[r²SCAN] CrRh4Ge2 (chromium rhodium germanide) (R-3m, rhombohedral): DOS at EF = 0.28 per eV per atom
[r²SCAN] HfPd6Ge (hafnium palladium germanide) (Cmmm, orthorhombic): DOS at EF = 0.23 per eV per atom
[r²SCAN] Ti3Ni4Si4 (titanium nickel silicide) (Immm, orthorhombic): DOS at EF = 0.17 per eV per atom
[r²SCAN] HfTi6Nb (Amm2): DOS at EF = 1.00 per eV per atom
[r²SCAN] Zr2CuAs (zirconium copper arsenide) (Amm2, orthorhombic): DOS at EF = 0.55 per eV per atom
[r²SCAN] intermetallic SrCaAl2 (Amm2, orthorhombic): DOS at EF = 0.64 per eV per atom
[r²SCAN] intermetallic Mg3Rh13 (Amm2, orthorhombic): DOS at EF = 1.10 per eV per atom
[r²SCAN] Rh2CuSn4 (R-3m): DOS at EF = 0.38 per eV per atom
[r²SCAN] intermetallic ScZr2Rh2 (Cmcm, orthorhombic): DOS at EF = 0.57 per eV per atom
[r²SCAN] intermetallic BaLaZn10 (Pmmm, orthorhombic): DOS at EF = 0.35 per eV per atom
[r²SCAN] TiNb2P (titanium niobium phosphide) (Cmcm, orthorhombic): DOS at EF = 0.52 per eV per atom
[r²SCAN] intermetallic MgZr2Ni9 (P4/mmm, tetragonal): DOS at EF = 0.39 per eV per atom
[r2SCAN+rVV10] Cu2PuS3 (copper plutonium sulfide) (P21/m, monoclinic): DOS at EF = 0.31 per eV per atom
[r²SCAN] intermetallic Zr4TiAl3 (Pmma, orthorhombic): DOS at EF = 0.55 per eV per atom
[r²SCAN] Na3Cd3OsO8 (R-3m): DOS at EF = 0.32 per eV per atom
[r²SCAN] L11 CoPt: DOS at EF = 0.87 per eV per atom